Compound & Case & Functional & Remark & Result \\
\hline
Zn_Al defect near the interface between amorphous Al$_2$O$_3$ and the amorphous InGaZn$_4$O$_7$ beneath it & 1.9 Å into the amorphous Al2O3 from interface 2, at a site bonded to 5 O & HSE06 & one site in one model; this method missed its lab check & isotropic O-17 hyperfine coupling of the atom with the most spin (charge state 0) -38.0 MHz \\
interstitial O near the interface of amorphous HfO2 on amorphous In2O3 & 3.1 Å into the amorphous HfO2 from interface 1, bonded to 3 Hf at charge 0, bonded to 3 Hf at charge -2 & HSE06 & one site in one model; its depth differs with its charge; this method missed its lab check & isotropic O-17 hyperfine coupling of the atom with the most spin (charge state -1) -65.5 MHz \\
oxygen-vacancy–fluorine complex near the interface of an amorphous ZrO$_2$ film on amorphous Al$_2$O$_3$ & 5.2 Å into the amorphous Al2O3 from interface 1 & HSE06 & one site in one model; this method missed its lab check & isotropic O-17 hyperfine coupling of the atom with the most spin (charge state +2) -44.0 MHz \\
Zn on Hf's site near the interface of amorphous HfO2 on amorphous InGaZn4O7 & 5.9 Å into the amorphous HfO2 from interface 1, at a site bonded to 6 O & HSE06 & one site in one model; this method missed its lab check & isotropic O-17 hyperfine coupling of the atom with the most spin (charge state -1) -64.3 MHz \\
interstitial C near the interface of SiO2 on 4H-SiC(1-100) & 0.6 Å into the amorphous SiO2 from interface 2, bonded to 1 O + 1 Si at charge +2, bonded to 3 Si at charge -2 & HSE06 & one site in one model; this method missed its lab check & isotropic O-17 hyperfine coupling of the atom with the most spin (charge state +1) -30.1 MHz \\
near-interface O vacancy complexed with 2 F atoms at o-HfO$_2$(100)/a-SiO$_2$ & 0.7 Å into the orthorhombic HfO2 from interface 1 & HSE06 & one site in one model; this method missed its lab check & isotropic O-17 hyperfine coupling of the atom with the most spin (charge state +1) -37.8 MHz \\
interstitial-type O defect near the boundary of non-crystalline Hf$_{0.5}$Zr$_{0.5}$O$_2$ on non-crystalline SiO$_2$ & 4.0 Å into the amorphous Hf0.5Zr0.5O2 from interface 1, bonded to 3 Hf + 1 O at charge +2, bonded to 1 Hf + 1 Si at charge -2 & HSE06 & one site in one model; the defect moves or rebonds away from this site; this method missed its lab check & isotropic O-17 hyperfine coupling of the atom with the most spin (charge state +1) -51.6 MHz \\
interstitial-type O defect near the boundary of non-crystalline HfO$_2$ on non-crystalline InGaZnO$_4$ & 0.0 Å into the amorphous HfO2 from interface 1, bonded to 2 O at charge +2, bonded to 1 Ga + 1 Hf + 1 Zn at charge -2 & HSE06 & one site in one model; the defect moves or rebonds away from this site; this method missed its lab check & isotropic O-17 hyperfine coupling of the atom with the most spin (charge state -1) -88.1 MHz \\
interstitial O near the amorphous Al$_2$O$_3$/β-Ga$_2$O$_3$($\bar{2}$01) interface & 4.2 Å into the β-Ga2O3 from interface 1, bonded to 2 O at charge +2, bonded to 3 Ga at charge -2 & HSE06 & one site in one model; this method missed its lab check & isotropic O-17 hyperfine coupling of the atom with the most spin (charge state -1) -45.1 MHz \\